1. SrAsP2 (C2/m): DFT-r2SCAN absorption cross section per unit volume of a small sphere in water from 400 to 700 nm 7.4 μm²/μm³, absorption cross section per unit volume of a small sphere in water from 700 to 1350 nm 1.8 μm²/μm³
2. MgPtAuZn (I-4m2): DFT-r2SCAN absorption cross section per unit volume of a small sphere in water from 400 to 700 nm 22 μm²/μm³, absorption cross section per unit volume of a small sphere in water from 700 to 1350 nm 3.7 μm²/μm³
3. Al2Cu4HfSr (P-6m2, No. 187): DFT-r2SCAN absorption cross section per unit volume of a small sphere in water from 400 to 700 nm 20 μm²/μm³, absorption cross section per unit volume of a small sphere in water from 700 to 1350 nm 7.0 μm²/μm³
4. C14 Mg2Y (P63/mmc, No. 194): DFT-r2SCAN absorption cross section per unit volume of a small sphere in water from 400 to 700 nm 24 μm²/μm³, absorption cross section per unit volume of a small sphere in water from 700 to 1350 nm 6.5 μm²/μm³
5. Nd3TiSb5 (P63/mcm): r²SCAN+rVV10 absorption cross section per unit volume of a small sphere in water from 400 to 700 nm 13 μm²/μm³, absorption cross section per unit volume of a small sphere in water from 700 to 1350 nm 4.5 μm²/μm³
6. inverse Heusler AlCuFe2: DFT-r2SCAN absorption cross section per unit volume of a small sphere in water from 400 to 700 nm 19 μm²/μm³, absorption cross section per unit volume of a small sphere in water from 700 to 1350 nm 7.9 μm²/μm³
7. Y2Pd4InSn (P-3m1): DFT-r2SCAN absorption cross section per unit volume of a small sphere in water from 400 to 700 nm 26 μm²/μm³, absorption cross section per unit volume of a small sphere in water from 700 to 1350 nm 5.6 μm²/μm³
8. Pt2ZnAl (P4/mmm): DFT-r2SCAN absorption cross section per unit volume of a small sphere in water from 400 to 700 nm 19 μm²/μm³, absorption cross section per unit volume of a small sphere in water from 700 to 1350 nm 6.1 μm²/μm³
9. Y2ScRuGa3Ge2 (Amm2): DFT-r2SCAN absorption cross section per unit volume of a small sphere in water from 400 to 700 nm 8.8 μm²/μm³, absorption cross section per unit volume of a small sphere in water from 700 to 1350 nm 3.2 μm²/μm³
10. CaIn2Pt (Cmcm, No. 63): DFT-r2SCAN absorption cross section per unit volume of a small sphere in water from 400 to 700 nm 17 μm²/μm³, absorption cross section per unit volume of a small sphere in water from 700 to 1350 nm 6.2 μm²/μm³
11. CaGe2LaPt (C2/m, No. 12): DFT-r2SCAN absorption cross section per unit volume of a small sphere in water from 400 to 700 nm 17 μm²/μm³, absorption cross section per unit volume of a small sphere in water from 700 to 1350 nm 7.0 μm²/μm³
12. MoTa4 (I4/mmm, No. 139): DFT-r2SCAN absorption cross section per unit volume of a small sphere in water from 400 to 700 nm 14 μm²/μm³, absorption cross section per unit volume of a small sphere in water from 700 to 1350 nm 5.9 μm²/μm³